DFT results

When SrMnBiF (P4/nmm) is calculated with DFT-r2SCAN, the ρ_calc is 6.67 g/cc, the signed distance to the hull of all other phases (positive above) is -31 meV atom⁻¹ and the atomization energy per atom is 3.97 eV/atom.
When CaAs2P (P-1, No. 2) is calculated with DFT-HSE06, the calculated energy gap is 0.29 eV.
When Al2CaAs2 (R-3m, No. 166) is calculated with DFT-r2SCAN, the ρ_calc is 3.48 g/cc, the signed distance to the hull of all other phases (positive above) is 34 meV atom⁻¹ and the atomization energy per atom is 3.83 eV/atom.
We ran r²SCAN+rVV10 on Sc3BiO (Pm-3m) and found that its calculated energy gap is 0.00 eV.